[harmonic transition-state theory on RPBE//rev-vdW-DF2] the reaction Ru(chd)(CO)3* → Ru(chd)(CO)2* + CO* on Al-terminated RuAl(100) precovered with 4.3 C2H5 per nm², 1.61 nm² cell, chd: 1,3-cyclohexadiene (remark: the saddle has no imaginary mode on a rigid slab; DFT didn't follow the whole path; may be too fast, as any rise to the separated fragments isn't counted; the reactant is unbound in this method, so this means little): log10 of the forward rate constant in s⁻¹ at 200 °C = -26.3, log10 of the forward rate constant in s⁻¹ at 300 °C = -20.1, log10 of the forward rate constant in s⁻¹ at 400 °C = -15.7
[harmonic transition-state theory on rev-vdW-DF2] reaction Ti(CH3CH(CH3)O)* + H* → Ti* + CH3CH(CH3)OH* on Si/Ti-terminated C54-TiSi2(131) (axes a < b < c) (remark: this method missed its lab check on barriers; the saddle is only one stage's, and another may be higher; DFT didn't follow the whole path): base-10 logarithm of the per-site forward rate constant in s⁻¹ at 200 °C and unit coverages = -12.7, base-10 logarithm of the per-site forward rate constant in s⁻¹ at 300 °C and unit coverages = -8.1, base-10 logarithm of the per-site forward rate constant in s⁻¹ at 400 °C and unit coverages = -4.9, 300 °C reverse rate constant per site at unit coverages, log10(k/s⁻¹) = 4.2
[harmonic transition-state theory on rev-vdW-DF2] bond scission in Si3H8* to give SiH3SiH2* and SiH3* on Si-terminated NiSi2(111) with a pre-existing Ni adlayer of 15.6 atoms per nm², cell cross-section 1.15 nm^2 (remark: this method missed its lab check on clean surfaces' barriers; an adsorbate has partly split; it may split as it lands; the barrier may be far too high, as the path may not begin at the reactant's lowest pose; the saddle is mainly another motion than the bond's breaking): log10 of the forward rate constant in s⁻¹ at 200 °C = 5.5, log10 of the forward rate constant in s⁻¹ at 300 °C = 6.8, log10 of the forward rate constant in s⁻¹ at 400 °C = 7.7
[harmonic transition-state theory on rev-vdW-DF2] PF2(a) → PF(a) + F(a) on the Pt(111) facet (remark: this method missed its lab check on barriers): log10 of the forward rate constant in s⁻¹ at 200 °C = 1.1, log10 of the forward rate constant in s⁻¹ at 300 °C = 3.1, log10 of the forward rate constant in s⁻¹ at 400 °C = 4.6, 300 °C reverse rate constant per site at unit coverages, log10(k/s⁻¹) = 11.0
[harmonic transition-state theory on optB88-vdW//rev-vdW-DF2] COOH* → CO* + OH* on Ir(100) (remark: the same calculation in rev-vdW-DF2 missed its lab check on barriers): log10 of the forward rate constant in s⁻¹ at 200 °C = 8.6, log10 of the forward rate constant in s⁻¹ at 300 °C = 9.5, log10 of the forward rate constant in s⁻¹ at 400 °C = 10.1, 300 °C reverse rate constant per site at unit coverages, log10(k/s⁻¹) = 2.1
[harmonic transition-state theory on r2SCAN+rVV10//rev-vdW-DF2] reaction Ru(dmbd)(CO)3* → Ru(CH3C(CH)C(CH2)CH3)(CO)3* + H* on Ru(0001) precovered with 10.1 H per nm², 1.59 nm² cell, dmbd: 2,3-dimethylbutadiene (remark: the same calculation in rev-vdW-DF2 missed its lab check on clean surfaces' barriers; a ligand is bound by another atom than usual; the search may have missed a lower arrangement of the layer; may be too fast, as any rise to the separated fragments isn't counted): log10 of the forward rate constant in s⁻¹ at 200 °C = 7.7, log10 of the forward rate constant in s⁻¹ at 300 °C = 8.7, log10 of the forward rate constant in s⁻¹ at 400 °C = 9.4
[harmonic transition-state theory on rev-vdW-DF2] reaction SiH3N(CH3)2* → N(CH3)2* + SiH3* on Si-terminated CoSi2(111) precovered with 3.4 acac per nm², 1.49 nm² cell, acac: acetylacetonate (remark: this method missed its lab check on clean surfaces' barriers; the surface itself rearranges; the layer rearranges into a lower form than its reference; an adsorbed state may be short-lived; it may split as it lands; the layer has a lower arrangement that the search missed; counts from the reactant's rearranged layer; the top may be too high, as its layer is in a higher form than the reactant's; may be too fast, as any rise to the separated fragments isn't counted): log10 of the forward rate constant in s⁻¹ at 200 °C = -8.1, log10 of the forward rate constant in s⁻¹ at 300 °C = -5.1, log10 of the forward rate constant in s⁻¹ at 400 °C = -3.0
[harmonic transition-state theory on RPBE//rev-vdW-DF2] NiSi(010) surface step CH3CCH2(ad) → CH3CCH(ad) + H(ad) (Ni/Si-terminated, cell edges b < a < c): log10 of the forward rate constant in s⁻¹ at 200 °C = 7.4, log10 of the forward rate constant in s⁻¹ at 300 °C = 8.4, log10 of the forward rate constant in s⁻¹ at 400 °C = 9.1, 300 °C reverse rate constant per site at unit coverages, log10(k/s⁻¹) = 5.8
[harmonic transition-state theory on optB88-vdW//rev-vdW-DF2] loss of one Cl atom from adsorbed MoOCl3 to the Mo(110) surface, leaving MoOCl2* and Cl*, at a CH3 precoverage of 7.1 per nm², cell cross-section 1.12 nm^2 (remark: the same calculation in rev-vdW-DF2 missed its lab check on clean surfaces' barriers; the layer rearranges into a higher form than its reference, and a lower one may exist; the barrier may be too high, as the path starts above the reactants' lowest state; the saddle has no imaginary mode on a rigid slab; an earlier saddle may be higher; may be too fast, as any rise to the separated fragments isn't counted): log10 of the forward rate constant in s⁻¹ at 200 °C = 1.1, log10 of the forward rate constant in s⁻¹ at 300 °C = 3.1, log10 of the forward rate constant in s⁻¹ at 400 °C = 4.6
[harmonic transition-state theory on RPBE//rev-vdW-DF2] cyclo[C(O)CCH2CHCHCHCHCH]* + O* → cyclo[C(O)CCH2CHCHCCHCH]* + OH* on Rh(100) (remark: a lower path, on which other bonds change too, may exist): base-10 logarithm of the per-site forward rate constant in s⁻¹ at 200 °C and unit coverages = -0.1, base-10 logarithm of the per-site forward rate constant in s⁻¹ at 300 °C and unit coverages = 2.1, base-10 logarithm of the per-site forward rate constant in s⁻¹ at 400 °C and unit coverages = 3.7, 300 °C reverse rate constant per site at unit coverages, log10(k/s⁻¹) = 0.0
[harmonic transition-state theory on RPBE//rev-vdW-DF2] reaction Cu(dmap)2* → Cu(CH3N(CH3)CH2C(CH3)O)(dmap)* + H* on Al/Cu-terminated θ-CuAl2(101), dmap: 1-dimethylamino-2-propoxide (remark: a bond is so stretched that an adsorbate may be little more than its pieces; the barrier may be far too high, as the path may not begin at the reactant's lowest pose; it probably has a faster way to split): log10 of the forward rate constant in s⁻¹ at 200 °C = -1.3, log10 of the forward rate constant in s⁻¹ at 300 °C = 1.3, log10 of the forward rate constant in s⁻¹ at 400 °C = 3.2, 300 °C reverse rate constant per site at unit coverages, log10(k/s⁻¹) = 11.8
[harmonic transition-state theory on rev-vdW-DF2] reaction Ti(N(CH3)2)2Cl2* → Ti(N(CH3)2)Cl2* + N(CH3)2* on Al-terminated γ-TiAl(110) precovered with 3.7 N(CH3)2 per nm², cell cross-section 1.37 nm^2 (remark: this method missed its lab check on clean surfaces' barriers; the layer rearranges into a higher form than its reference, and a lower one may exist; may be too fast, as any rise to the separated fragments isn't counted): log10 of the forward rate constant in s⁻¹ at 200 °C = -20.1, log10 of the forward rate constant in s⁻¹ at 300 °C = -15.3, log10 of the forward rate constant in s⁻¹ at 400 °C = -11.9, decadic logarithm of the reactive sticking coefficient at 300 °C in the absence of blocking by the layer = -28.4
[harmonic transition-state theory on r2SCAN+rVV10//rev-vdW-DF2] Cl loss from cyclic CH(SiCl2)CHCHCHCH* to cyclic CH(SiCl)CHCHCHCH* and adsorbed Cl on Si-terminated Mo5Si3(110) (remark: the same calculation in rev-vdW-DF2 missed its lab check on barriers; the barrier may be too low, as DFT didn't follow the whole path): log10 of the forward rate constant in s⁻¹ at 200 °C = 8.2, log10 of the forward rate constant in s⁻¹ at 300 °C = 9.0, log10 of the forward rate constant in s⁻¹ at 400 °C = 9.5, 300 °C reverse rate constant per site at unit coverages, log10(k/s⁻¹) = 5.3
[harmonic transition-state theory on RPBE//rev-vdW-DF2] dissociation of adsorbed CH3 into adsorbed CH2 and H on the Si/Ti-terminated Ti5Si3(0001) surface (remark: the program warned about an electronic state): log10 of the forward rate constant in s⁻¹ at 200 °C = 2.9, log10 of the forward rate constant in s⁻¹ at 300 °C = 4.8, log10 of the forward rate constant in s⁻¹ at 400 °C = 6.1, 300 °C reverse rate constant per site at unit coverages, log10(k/s⁻¹) = -0.7
[harmonic transition-state theory on optB88-vdW//rev-vdW-DF2] reaction Cu(hfac)(vtms)* + H* → Cu(vtms)* + Hhfac* on Al/Cu-terminated η2-CuAl(001) (axes b < c < a), Hhfac: hexafluoroacetylacetone (enol), hfac: hexafluoroacetylacetonate, vtms: vinyltrimethylsilane, SiC5H12 (remark: the same calculation in rev-vdW-DF2 missed its lab check on barriers; the saddle is only one stage's, and another may be higher; DFT didn't follow the whole path): base-10 logarithm of the per-site forward rate constant in s⁻¹ at 200 °C and unit coverages = -3.7, base-10 logarithm of the per-site forward rate constant in s⁻¹ at 300 °C and unit coverages = -0.8, base-10 logarithm of the per-site forward rate constant in s⁻¹ at 400 °C and unit coverages = 1.2, 300 °C reverse rate constant per site at unit coverages, log10(k/s⁻¹) = 2.1
[harmonic transition-state theory on r2SCAN+rVV10//rev-vdW-DF2] reaction CoCp(CO)2* → Co(CO)2* + (Cp)* on Co/Si-terminated CoSi(100) precovered with 5.1 CH3 per nm², cell cross-section 1.56 nm^2 (remark: the same calculation in rev-vdW-DF2 missed its lab check on clean surfaces' barriers; DFT didn't follow the whole path; the slab's lower magnetic state isn't used; may be too fast, as any rise to the separated fragments isn't counted): log10 of the forward rate constant in s⁻¹ at 200 °C = -1.4, log10 of the forward rate constant in s⁻¹ at 300 °C = 1.2, log10 of the forward rate constant in s⁻¹ at 400 °C = 3.1, decadic logarithm of the reactive sticking coefficient at 300 °C in the absence of blocking by the layer = -1.9